Computed values

| Compound | Symmetry | Method | Shear modulus [GPa] | Young's modulus [GPa] |
|---|---|---|---|---|
| Sc6V6C2NH | Ima2 | r2SCAN | 43 | 110 |
| RbOsO4 | I41/a | r2SCAN | 9 | 24 |
| Li3Fe2O5 | P-1, no. 2 | r2SCAN+U | 87 | 210 |
| TaMn2Fe6 | Imm2, no. 44 | r2SCAN | 93 | 232 |